1. TiN(111), with a full layer of O in the places of the next N, removal of one surface atom as Ti(g), 0.93 nm² cell: rev-vdW-DF2//r2SCAN+rVV10 (remark: not checked against measurements; an upper bound) removal energy (at the easiest site found, with any ligands taken from the surface) 9.11 eV
2. anion dissociation (WO2(NH2)2⁻ → WO(NH2)2⁻ + O, gas phase): ωB97M-V//ωB97X-D3(BJ) (remark: not checked against measurements) dissociation energy at 0 K 7.23 eV
3. amorphous oxide of In and Ga in the atomic ratio 1:2, In atom (with a share of the trapped electrons; neighbours O at 2.08, 2.13 and 2.26 Å; nearest metal Ga at 2.59 Å; 3.59 Å from the defect) at interstitial H (charge -1; as a hydroxyl; nearest metals In at 2.6 Å, In at 2.7 Å, Ga at 2.9 Å, Ga at 3.0 Å and Ga at 3.2 Å): LAK on r2SCAN geometries (remark: such values missed their lab check, which had only other elements; a learned potential made the glass; metals trap two of the electrons, and in HSE06 such forms are almost never as stable as charge +1; includes a lasting rearrangement of the glass) quadrupole coupling C_Q of ¹¹⁵In -436 MHz, field-gradient asymmetry η 0.37
4. Sn-doped t-HfO2 (P42/nmc) with 6.25% cation substitution and 3.12% of O sites vacant, the vacancies left uncompensated, stress-free, one quasi-random Hf30Sn2O62 cell: r2SCAN+rVV10 volume per cation site 33.22 Å³
5. C2H2* dissociation to CHC* + H* on O/Mo(110) with 10.7 O atoms/nm², 1.12 nm² cell: r2SCAN+rVV10//rev-vdW-DF2 (remark: the same calculation in rev-vdW-DF2 missed its lab check on clean surfaces' barriers; the layer has a lower arrangement that the search missed; the layer rearranges into a higher form than its reference, and a lower one may exist; any barrier to entering the layer is left out) energy of the transition state relative to the gas-phase reactant -2.17 eV
6. aqueous cleavage of the Si-Cl bond of Si(SiH3)3-Cl (a cluster model of silicon after a halogen's etch) by water (helped by NH4⁺), 3 further explicit waters, etchant at 1 mol/L, direct path with no adduct: ωB97M-V/C-PCM//B3LYP-D4 (remark: this method missed its lab check) Gibbs energy barrier at 25 °C (largest rise from the reactants or any minimum reached first) 53.1 kJ/mol, log10 of the Eyring rate per bond in s⁻¹ (25 °C, 1 mol/L of etchant) 3.5
7. a-InGaZnO4 (low density, 5.24 g/cc), O atom (bonded to 1 In, 1 Ga and 1 Zn; 2.68 Å from the defect) at an O vacancy holding two H (charge +2; as one H on metal and a hydroxyl; the missing O was bonded to 2 Ga and 2 Zn; nearest metals Ga at 1.8 Å, Ga at 1.9 Å, Zn at 2.6 Å, Zn at 3.4 Å and Zn at 3.6 Å): LAK on r2SCAN geometries (remark: such values missed their lab check; a learned potential made the glass; includes a lasting rearrangement of the glass) quadrupole coupling C_Q of ¹⁷O 5.25 MHz
8. a free-standing (010) film of 2 cation layers cut from polar orthorhombic (Pca21) ZrO2, polar axis c, with 2 H2O taken up on each face per 27 Å² cell: LDA on r2SCAN+rVV10 geometries (remark: the same calculation in r2SCAN+rVV10 missed its lab check; rough, as the bare film leaves this phase) energy change from the bare film (per H2O taken up, negative if favorable) -1.641 eV